DFT results

Compound & Symmetry & System & Theory & Remark & Photon energy at which absorption reaches 1 per μm [eV] \\
\hline
CuBa2O3 & Cmcm & - & r2SCAN+U with independent particles and r2SCAN+U's gap, where absorption reaches 1 per μm & by direct transitions alone, 0.09 eV above the indirect gap & 0.91 \\
hematite (Fe2O3) & - & gap: own, wavelength: 310, thickness: 200 & r2SCAN+U with independent particles and r2SCAN+U's gap, where absorption reaches 1 per μm & by direct transitions alone, 0.04 eV above the indirect gap & 2.48 \\
Nb2AlO6 & P42/mnm & - & an independent-particle absorption spectrum (r2SCAN, shifted to HSE06's gap) & by direct transitions alone, 0.03 eV above the indirect gap & 1.63 \\
BeMg19Se19S & R3m & gap: G0W0, wavelength: 589, thickness: 500 & r2SCAN with independent particles and G0W0's gap, where absorption reaches 1 per μm & by direct transitions alone, 1.91 eV above the indirect gap & 3.62 \\